{"compound": "fluorinated monoclinic HfO2(001), with 7.6 bridging F per nm²", "system": "N atom (bonded to 2 C and Hf; one of 2 alike) of intact adsorbed Hf(NMe2)4, coverage 0.95 per nm²", "method": "HSE06 ΔSCF on r2SCAN+rVV10 geometries", "remark": "its lab check passed, but had no case like this; one of several forms of this termination; the surface is metastable, as it has a lower form", "core-level N 1s binding energy (from the vacuum level of the adsorbate-free surface, calibrated to one measured line) [eV]": 403.33}
{"compound": "clean β-Si₃N₄(0001) surface", "system": "surface N atom (bonded to 2 Si, and to C of the adsorbate; 0.2 Å below the adsorbate-free surface's top heavy atom) beside reacted octafluorocyclobutane (split into C4F5 (on N and Si) and 3 × F (on Si)), 0.67 nm⁻² coverage", "method": "PBEsol ΔSCF on r2SCAN+rVV10 geometries", "remark": "its lab check passed, but had no case like this; the surface is metastable, as it has a lower form; other products may be lower", "core-level N 1s binding energy (from the vacuum level of the adsorbate-free surface, calibrated to one measured line) [eV]": 404.15, "core-level N 1s binding-energy shift (relative to the substrate's own line) [eV]": 1.34}
{"compound": "dimerized Si(100) (2×1) with a monolayer of Cl, one on each dimer atom", "system": "N atom (in C4H11N; bonded to 2 H and C, and to Si of the surface; donating 2 H bonds to Cl) of reacted tBuNH2 (bonded to the surface, from which Cl came loose), 0.85 nm⁻² coverage", "method": "r2SCAN ΔSCF on r2SCAN+rVV10 geometries", "remark": "other products may be lower", "core-level N 1s binding energy (from the vacuum level of the adsorbate-free surface, calibrated to one measured line) [eV]": 405.98}
{"compound": "clean TiN(100) slab", "system": "N atom (in C6H18N3Zr; bonded to 2 C and Zr, and to Ti of the surface; one of 2 alike) of the adsorbed product of the step Zr(NMe2)4 → Zr(NMe2)3* + NMe2*, 0.86 nm⁻² coverage", "method": "r2SCAN ΔSCF on r2SCAN+rVV10 geometries", "remark": "its lab check passed, but had no case like this; the program warned about the relaxation's electronic state; the product may have lower forms; the hole is probably overscreened in this small cell", "core-level N 1s binding energy (from the Fermi level, calibrated to one measured line) [eV]": 399.14, "core-level N 1s binding-energy shift (relative to the substrate's own line) [eV]": 1.92, "final-state (screening) part of the N 1s shift (relative to the substrate's own line) [eV]": 1.11}
{"compound": "Si₀.₅Ge₀.₅(100) with Si–OH and Ge–H on every dimer, alternating sides along the dimer row", "system": "N atom (in C8H25HfN4; bonded to H, 2 C and Hf) of reacted Hf(NMe2)4 (turned into C8H25HfN4 (with H from the slab, on O)), 0.82 nm⁻² coverage", "method": "HSE06 ΔSCF on r2SCAN+rVV10 geometries", "remark": "its lab check passed, but had no case like this; one random arrangement of the alloy; other products may be lower", "core-level N 1s binding energy (from the vacuum level of the adsorbate-free surface, calibrated to one measured line) [eV]": 404.28}
{"compound": "α-cristobalite SiO2(101) with 4.9 single silanols per nm²", "system": "N atom (in a molecule with no bond to the surface; bonded to C and W; one of 2 alike) of intact adsorbed W(NtBu)2(NMe2)2, coverage 0.61 per nm²", "method": "HSE06 ΔSCF on r2SCAN+rVV10 geometries", "remark": "its lab check passed, but had no case like this", "core-level N 1s binding energy (from the vacuum level of the adsorbate-free surface, calibrated to one measured line) [eV]": 402.78}
{"compound": "clean GaN(101̄0) slab", "system": "surface N atom (bonded to 3 Ga, and to Si of the adsorbate; 0.1 Å above the adsorbate-free surface's top heavy atom) beside reacted SiH(NMe2)3 (split into C4H13N2Si (on Ga and N) and C2H6N (on Ga)), 1.01 nm⁻² coverage", "method": "HSE06 ΔSCF on r2SCAN+rVV10 geometries", "remark": "its lab check passed, but had no case like this; other products may be lower", "core-level N 1s binding energy (from the vacuum level of the adsorbate-free surface, calibrated to one measured line) [eV]": 402.32, "core-level N 1s binding-energy shift (relative to the substrate's own line) [eV]": 0.53}